Calculated properties

Calculations on HfO2:(Si,Ce) in the polar Pca2₁ phase, on 3.12% and 3.12% of cation sites respectively (unstressed, one Hf30SiCeO64 special quasi-random structure, single-domain, long axis labelled 1, positive 3 along the polarization relative to the fluorite parent phase) with r2SCAN+rVV10 yield an e33 (clamped-ion) of 0.59 C/m2, an e33^int of -2.16 C/m2 and a clamped-ion elastic modulus C33 of 455 GPa.

Calculations on o-HfO2 (Pca21) with 6.25 cation % La filled layer by layer into adjacent cation planes stacked along [001] and compensating vacancies at 1.56% of the O positions (zero stress, Hf30La2O63 supercell, single domain, axis 1 ∥ long axis, axis 3 ∥ P (fluorite reference)) with r2SCAN+rVV10 yield an e33 (clamped-ion) of 0.58 C/m2, an e33^int of -2.11 C/m2 and a clamped-ion elastic modulus C33 of 428 GPa.

With r2SCAN+rVV10, we obtain for Sr-doped polar orthorhombic (Pca2_1) Hf0.5Zr0.5O2 with Sr on 3.12% of cation sites, compensating vacancies on 1.56% and uncompensated vacancies on 1.56% of the O sites (unstressed, one Zr16Hf15SrO62 special quasi-random structure, single-domain, long axis labelled 1, positive 3 along the polarization relative to the fluorite parent phase) an e33 (clamped-ion) of 0.60 C/m2, an e33^int of -1.68 C/m2 and a clamped-ion elastic modulus C33 of 427 GPa.

With r2SCAN+rVV10, we obtain for HfO2:(Ba,Nb) in the polar Pca2₁ phase, on 6.25% and 12.5% of cation sites respectively (unstressed, one Hf26Nb4Ba2O64 special quasi-random structure, single-domain, long axis labelled 1, positive 3 along the polarization relative to the fluorite parent phase) an e33 (clamped-ion) of 0.61 C/m2, an e33^int of -2.01 C/m2 and a clamped-ion elastic modulus C33 of 425 GPa.

With r2SCAN+rVV10, we obtain for polar o-ZrO2 with 6.25% of the cations replaced by Eu and 1.56% of the O sites left vacant as compensation (unstressed, one Zr30Eu2O63 special quasi-random structure, single-domain, long axis labelled 1, positive 3 along the polarization relative to the fluorite parent phase) an e33 (clamped-ion) of 0.60 C/m2, an e33^int of -1.80 C/m2 and a clamped-ion elastic modulus C33 of 421 GPa.

Calculations on Si-substituted wurtzite Zn0.67Mg0.33O (cation-site fraction 4.17%) with compensating cation vacancies (cation-site fraction 4.17%) (fully relaxed, single Zn28Mg16Si2O48 SQS, single domain) with r2SCAN+rVV10 yield an e33 (clamped-ion) of -0.43 C/m2, an e33^int of 1.93 C/m2 and a clamped-ion elastic modulus C33 of 293 GPa.